Compound & System & Method & Remark & Result \\
\hline
Si(100)-(2×1) surface with every surface dimer terminated by one Cl per atom & etch step (*Si)2SiCl2 → the surface without it + SiCl2(g) (SiCl2 leaving; once the site has reacted with 1 HCl), 1.18 nm² surface cell & HSE06-D3(BJ)//r2SCAN+rVV10 & r2SCAN+rVV10 missed its lab check on barriers; includes the strain of a crowded layer & activation energy 2.46 eV; backward barrier from the adsorbed product state 0.12 eV; max_(i<j) (Ej − Ei) along the reaction path, including desorption 3.13 eV \\
amorphous Si2N2O with 1.7 NH2, 3.4 OH and 3.4 NH per nm² & reaction O-H* + B2H6 → O-BH2* + BH3* + H2 (with further changes of bonds), 1.18 nm² cell & HSE06-D3(BJ)//r2SCAN+rVV10 & r2SCAN+rVV10 missed its lab check on barriers; a lower path may exist; its edge-sharing tetrahedra may be unusually reactive; one patch of a glass that a learned potential made; other bonds change too; the slab has a lower form & reaction barrier from the adsorbed state 0.86 eV; ΔETS (vs. separated reactants) 0.45 eV \\
a-Si3N4 surface at coverages of 4.3 nm⁻² for NH2 and 4.3 nm⁻² for NH & etch step (*N)3Si(NH2) + HF(g) + NH3(g) → (*N)3SiF + NH3(g) + NH3(g) (HF replacing NH2, with NH3 as the proton's relay), reacting Si initially has N nearest neighbors at 1.72, 1.75, 1.77 and 1.77 Å and loses its bond to the one at 1.72 Å, 1.16 nm² cell & RPBE//r2SCAN+rVV10 & r2SCAN+rVV10 missed its lab check on barriers; a lower adsorbed state, with the proton already passed, may exist; a proton is already shared or passed in the adsorbed state; its edge-sharing tetrahedra may be unusually reactive; one patch of a glass that a learned potential made; one site of one small amorphous model; the surface is metastable, as it has a lower form & activation energy Ea with respect to the adsorbed reactant state 1.22 eV \\
amorphous SiO2 with 4.1×10¹⁴ OH/cm² & reaction O-H* + O-Hf(C5H5)(NMe2)2* → (O)2Hf(C5H5)(NMe2)* + HNMe2 (later ligand exchange; following O-H* + HfCp(NMe2)3 → O-Hf(C5H5)(NMe2)2* + HNMe2; the grafted Hf is bonded to one O of the surface), 1.45 nm² surface cell & r2SCAN+rVV10 & this method missed its lab check on barriers; one patch of a glass that a learned potential made & activation energy 0.34 eV; backward barrier from the adsorbed products 0.85 eV; ΔE‡_overall, largest rise from any state to a subsequent one, desorption step included 0.60 eV \\
H-terminated Si(001)-(2×1) & reaction SiCl2(g) + H* → SiHCl2* (insertion in a surface bond) at a surface Ge atom next to Si, 2.36 nm² surface cell & rev-vdW-DF2//r2SCAN+rVV10 & not checked against measurements & energy barrier measured from the adsorbed state 0.69 eV; relative energy of the transition state (zero = separated reactants) 0.10 eV; barrier for the reverse reaction 1.97 eV; overall activation energy, largest rise from any state to a later one 0.69 eV \\
amorphous HfO2 with 6.7 F per nm² & etch step *HfF5 + HCl(g) → *HfF5-Cl + H (on 1 O) (HCl splitting its H-Cl bond), at a site where one Hf atom starts bonded to F at 1.89, F at 2.06, F at 2.09, F at 2.15, F at 2.16, O at 1.96 Å, 1.19 nm² cell & RPBE//r2SCAN+rVV10 & not checked against measurements; one patch of a glass that a learned potential made; one site of one small amorphous model; the surface is metastable, as it has a lower form & energy barrier from the adsorbed state 0.33 eV; apparent activation barrier relative to the separated reactants 0.45 eV; reverse activation barrier, Ea,rev 0.24 eV; overall energy barrier (largest energy rise from any state to any later state) 0.45 eV \\
AlN(0001) with every outermost Al atom capped, 75% by NH2 and 25% by NH3 & reaction N-H* + MoF6 → N-MoF5* + HF, 1.00 nm² supercell & HSE06-D3(BJ)//r2SCAN+rVV10 & r2SCAN+rVV10 missed its lab check on barriers; a lower path may exist; a proton moves first, over the path's highest saddle; includes a surface proton's move; other bonds change too; the polar slab has an unscreened field & reaction barrier from the adsorbed state 0.38 eV \\
amorphous Al2O3 with 7.2 OH per 100 Å² of surface & reaction C4H12NOSi* + H* → C4H13NOSi at a full inhibitor layer of bis(dimethylamino)dimethylsilane (bound by SiMe2(NMe2)2 + H* → SiC4H12N* + C2H7N; 1.8 per nm²), 1.11 nm² supercell & rev-vdW-DF2//r2SCAN+rVV10 & r2SCAN+rVV10 missed its lab check on layers' densities and losses; one patch of a glass that a learned potential made; the slab has a lower form & activation barrier 0.39 eV; energy of reaction to the adsorbed products 0.32 eV; reaction energy ΔE, products fully separated 1.56 eV; energy required to desorb the gaseous product 1.24 eV \\
(100) face of β-ZrF4 & ligand transfer F* + SiCl4 → Cl* + SiFCl3, which hands Cl to a top Zr atom (originally bonded to 6 F), 1.54 nm² surface cell & ωB97M-V//r2SCAN+rVV10 & r2SCAN+rVV10 missed its lab check on barriers & energy barrier from the adsorbed state 0.86 eV; apparent activation barrier relative to the separated reactants 0.29 eV; backward barrier from the adsorbed product state 1.00 eV; max_(i<j) (Ej − Ei) along the reaction path, including desorption 0.86 eV \\
Mo (110), bare & reaction BuSH → SBu* + H* (by S-H scission; BuSH = butanethiol), 1.12 nm² supercell & RPBE//r2SCAN+rVV10 & r2SCAN+rVV10 missed its lab check on barriers & reaction barrier from the adsorbed state 0.15 eV; ΔETS (vs. separated reactants) -0.58 eV \\
F-covered Nb(110) (3.3 F atoms per nm² on the terrace) & etch step *NbF2 + *F → NbF3(g) (the Nb is an adatom, and takes F from the terrace), 1.23 nm² surface cell & r2SCAN+rVV10 & not checked against measurements & activation energy 0.73 eV; backward barrier from the adsorbed product state 0.09 eV \\
(100) germanium with a 2×1 dimer reconstruction and every dimer atom singly Cl-terminated & etch step (*Ge)2(*GeCl)GeCl + NH3(g) → (*Ge)2(*GeCl)Ge(NH2) + HCl(g) (NH3 replacing Cl), 1.28 nm² surface cell & RPBE//r2SCAN+rVV10 & r2SCAN+rVV10 missed its lab check on barriers; the saddle may be that of another motion & activation energy Ea with respect to the adsorbed reactant state 0.52 eV; transition state energy ETS referenced to the free reactants 0.90 eV; ΔE‡_rev (from an intermediate) 0.09 eV; ΔE_overall (maximum of later-state minus earlier-state energy, incl. desorption) 0.90 eV \\
clean (11-20)-oriented GaN surface & reaction Zn (adatom) + Ga (top layer) → Zn (top layer) + Ga (adatom) (an adatom's exchange into the top layer), 1.14 nm² surface cell & ωB97M-V//r2SCAN+rVV10 & not checked against measurements & activation energy 1.90 eV; barrier for the reverse reaction 1.69 eV \\
Cl-covered Ti(0001) (5.1 Cl atoms per nm² on the terrace) & etch step *TiCl + *Cl → TiCl2(g) (the Ti is an adatom, and takes Cl from the terrace), 1.19 nm² surface cell & rev-vdW-DF2//r2SCAN+rVV10 & not checked against measurements; its electronic state is in doubt; r2SCAN+rVV10's magnetism here may be an artefact; the saddle may be that of another motion & activation energy 0.14 eV; backward barrier from the adsorbed product state 0.27 eV \\
GaAs (001) (beta2(2x4) reconstruction, otherwise clean) & reaction H2(g) + Cl* → H* + HCl(g) (exchange with a surface group; the molecule's H atom bonds to the surface group's Cl atom, and the rest of the molecule stays on the surface) at a surface Ga atom at the trench's edge, As-H at a neighbouring site, 2.55 nm² periodic surface cell & r2SCAN+rVV10 & not checked against measurements & energy barrier measured from the adsorbed state 1.50 eV; relative energy of the transition state (zero = separated reactants) 1.39 eV; backward barrier from the adsorbed products 0.83 eV; ΔE‡_overall, largest rise from any state to a subsequent one, desorption step included 1.50 eV \\
(2×1)-O/W(110) with 1/2 ML of O at 3-fold sites & reaction aniline → NHPh* + H* (by N-H scission, with the H going to the surface's O), 1.13 nm² supercell & r2SCAN+rVV10 & this method missed its lab check on barriers & reaction barrier from the adsorbed state 0.92 eV; ΔETS (vs. separated reactants) -0.43 eV \\
H-covered 4H-SiC(0001) & reaction Al(CH3)3(g) + H* → Al(CH3)2* + CH4(g) (exchange with a surface group; the two bonds swap partners) at a surface Si atom, 0.98 nm² cell & RPBE//r2SCAN+rVV10 & not checked against measurements & energy barrier measured from the adsorbed state 1.82 eV; relative energy of the transition state (zero = separated reactants) 2.03 eV; backward barrier from the adsorbed products 1.83 eV; ΔE‡_overall, largest rise from any state to a subsequent one, desorption step included 2.03 eV \\
Al(111) with 3.6 I per nm² on its terrace & etch step *AlI + *I → AlI2(g) (the Al is an adatom, and takes I from the terrace), 1.10 nm² cell & RPBE//r2SCAN+rVV10 & not checked against measurements; another form of the site takes a further ligand with no barrier; the saddle may be that of another motion & activation energy 0.04 eV \\
LaF3(0001) & ligand transfer F* + Hacac → acac* + HF, which hands acac to a top La atom (originally bonded to 9 F), 1.33 nm² surface cell & RPBE//r2SCAN+rVV10 & r2SCAN+rVV10 missed its lab check on barriers; a higher saddle may lie on the way; a lower path may exist; other bonds change too & energy barrier from the adsorbed state 0.74 eV; apparent activation barrier relative to the separated reactants 0.78 eV; backward barrier from the adsorbed product state 0.24 eV \\
clean TiN(100) & reaction HfCpCl3 → Hf(C5H5)Cl2* + Cl* (HfCpCl3 = trichloro(cyclopentadienyl)hafnium), 1.16 nm² supercell & r2SCAN+rVV10 & this method missed its lab check on barriers & reaction barrier from the adsorbed state 0.52 eV; ΔETS (vs. separated reactants) -2.12 eV \\
clean anatase TiO2 (001) slab & etch step CHF3(g) → CF2 (near the surface, with no covalent bond to it) + F (on 1 Ti) + H (on 1 O) (CHF3 breaking its C-F bond), 1.28 nm² surface cell & RPBE//r2SCAN+rVV10 & not checked against measurements; a higher saddle may lie on the way; the saddle covers only a later part of the step & energy barrier from the adsorbed state 0.50 eV; apparent activation barrier relative to the separated reactants 0.60 eV; overall energy barrier (largest energy rise from any state to any later state) 0.60 eV \\
exposed (100) plane of delta-phase ZnCl2 & ligand transfer Cl* + Al(CH3)3 → CH3* + AlCl(CH3)2, which hands CH3 to a top Zn atom (originally bonded to 4 Cl), 1.82 nm² surface cell & rev-vdW-DF2//r2SCAN+rVV10 & r2SCAN+rVV10 missed its lab check on barriers & energy barrier from the adsorbed state 0.38 eV; apparent activation barrier relative to the separated reactants -0.06 eV; backward barrier from an intermediate 0.05 eV; max_(i<j) (Ej − Ei) along the reaction path, including desorption 0.76 eV \\
Ru(0001) with 1 ML of H in fcc hollow sites & reaction BuSH → SH* + C4H9* (BuSH = butanethiol), 1.01 nm² supercell & RPBE//r2SCAN+rVV10 & r2SCAN+rVV10 missed its lab check on barriers & reaction barrier from the adsorbed state 1.77 eV; ΔETS (vs. separated reactants) 2.18 eV \\
clean Si(001)-(2×1) under +3.0% biaxial strain & reaction 2 P (top layer) → P2(g) + a dimer vacancy (desorption of a group V dimer) at the two atoms of one dimer (bare P and bare P), 2.51 nm² surface cell & r2SCAN+rVV10 & not checked against measurements; no saddle was found & activation energy from the start of the reaction path 5.10 eV; ΔE‡_overall, largest rise from any state to a subsequent one, desorption step included 5.10 eV \\